[AM05] BaF₅ISn₂ (space group Pmma), V_Ba×, 36-atom cell, from the pure elements (remark: doubtful: it includes the strain energy of another functional's geometry): E_f = 9.57 eV
[DFT-r2SCAN] (100)-oriented IrZn₈ surface (space group I4/mmm), 16.3 Å film: DOS near EF (about ±0.2 eV) = 0.313 states/eV per atom
[HISS] MgRu2Al3 (space group P4/mmm), (101) surface, 11.7 Å film (remark: doubtful: it includes the strain energy of another functional's geometry): specific surface energy = 2.37 J m-2
[HISS] Hf₂MoO₆ (space group P1̄): calculated gap between the highest occupied and lowest unoccupied levels = 3.002 eV, largest on-site spin moment = 1.307 μB